| Formula | Space group | System | Method | Remark | Result |
|---|---|---|---|---|---|
| V4Al5 | I4/mmm | (001) surface, 5.3 Å film | HSE06 | doubtful: it includes the strain energy of another functional's geometry | γ_surf 1.92 J/m^2 |
| η-UO₃ | - | (100) surface plane, 7.8 Å thin film | HSE06 | - | E_vac − E_VBM 8.08 eV |